hydroxyl-terminated α-Al2O3(0001) (15.3 μ-OH/nm²), band of the O-H stretch of hydrogen-bonded OH bonded to two Al (the lower in wavenumber of 2 such; one mode per cell) at the reacting site after the step O-SiMe3* + ZnEt2 → O-ZnEt* + SiMe3Et (earlier: SiMe3(NMe2) binds at O-H and loses NMe2 as HNMe2), 1.4 nm² per periodic cell by DFT (PBEsol) (remark: not checked against measurements; another conformer than in r2SCAN+rVV10; the product may have lower forms) → infrared intensity I_⊥ (per cell, field perpendicular to the surface plane) 2.5 km/mol
β-Si3N4(0001) with 6.0 NH2 and 6.0 NH per nm², band of the antisymmetric C-H stretch of CH3 bonded to C (2 modes per cell) at the reacting site after the step N-H* + Ru(EtCp)(dmpd) → N-Ru(EtCp)* + Hdmpd (dmpd = 2,4-dimethylpentadienyl), 1.5 nm² cell by r2SCAN+rVV10 (remark: not checked against measurements; the product may have lower forms) → infrared intensity I_⊥ (per cell, field perpendicular to the surface plane) 7.9 km/mol
SiO2 (amorphous, surface OH: 4.1 nm⁻²), band of the Si-O stretch of OH bonded to Si (the 2nd highest in wavenumber of 3 such; 2 modes per cell) at the reacting site before the step O-H* + O-SiMe2(NMe2)* → (O)2SiMe2* + HNMe2 (earlier: SiMe2(NMe2)2 binds at O-H and loses NMe2 as HNMe2), 1.5 nm² per periodic cell by r2SCAN+rVV10 (remark: not checked against measurements; one small patch, and a learned potential made the glass) → infrared intensity I_⊥ (per cell, field perpendicular to the surface plane) 170 km/mol
bare amorphous InGaZnO4, band of the antisymmetric deformation of CH3 bonded to Al (2 modes per cell) at the reacting site after the step AlMe2* → AlMe* + Me* (earlier: AlMe3 monomer dissociates at its bond to Me), 1.2 nm² cell by DFT (PBEsol) (remark: not checked against measurements; one small patch, and a learned potential made the glass; the product may have lower forms; rough, from few k-points) → per-cell infrared absorption intensity summed over x and y in the surface plane 2.6 km/mol
H–Si(100)(2×1) with one Si–H bond per dimer atom, band of the symmetric N-C stretch of CH3 bonded to N (2 modes per cell) at the reacting site after the step Si-H* + HfCp(NMe2)3 → Si-Hf(C5H5)(NMe2)2* + HNMe2, 1.2 nm² per periodic cell by rev-vdW-DF2 (remark: not checked against measurements; the product may have lower forms) → infrared intensity I_⊥ (per cell, field perpendicular to the surface plane) 5.3 km/mol
clean AlN(10-10) slab, band of the antisymmetric C-H stretch of CH3 bonded to N (the highest in wavenumber of 3 such; one mode per cell) at the reacting site after the step Hf(NMe2)4 → Hf(NMe2)3* + NMe2*, 0.9 nm² per periodic cell by DFT (PBEsol) (remark: not checked against measurements; the product may have lower forms; rough, from few k-points) → per-cell infrared absorption intensity summed over x and y in the surface plane 36 km/mol
otherwise H-saturated 4H-SiC(11-20) surface, band of the Si-H stretch of SiH bonded to three C (the higher in wavenumber of 2 such; 2 modes per cell) beside the reacting site before the step SiH4(g) → SiH3* + H* (at two bonded surface atoms (bare Si and bare C)), 1.1 nm² per periodic cell by r2SCAN+rVV10 (remark: not checked against measurements) → infrared intensity I_⊥ (per cell, field perpendicular to the surface plane) 43 km/mol
hydroxyl-covered monoclinic HfO2(001) with 7.6 bridged OH groups per nm², band of the antisymmetric Hf-O stretch of OH bonded to two Hf (4 modes per cell) at the reacting site after the step O-H* + MoO2Cl2 → O-MoO2Cl* + HCl, 1.1 nm² per periodic cell by DFT (PBEsol) (remark: not checked against measurements; the product may have lower forms; less sure, as it couples to atoms that were held) → infrared intensity I_⊥ (per cell, field perpendicular to the surface plane) 15 km/mol
pristine Ir(111) slab, band of the bend of IrH bonded to 9 Ir (the lower in wavenumber of 2 such; one mode per cell) at the reacting site before the step Me* + H* → CH4 (earlier: CH4 dissociates at a bond to H), 1.0 nm² per periodic cell by DFT (PBEsol) (remark: not checked against measurements) → infrared intensity I_⊥ (per cell, field perpendicular to the surface plane) 0.0 km/mol
bare Mo(110), band of the scissor of CH2 bonded to C and three Mo (one mode per cell) at the reacting site after the step Et* → CH2=CH2* + H* (earlier: Et is adsorbed alone), 1.1 nm² cell by rev-vdW-DF2 (remark: not checked against measurements; the product may have lower forms) → infrared intensity I_⊥ (per cell, field perpendicular to the surface plane) 1.3 km/mol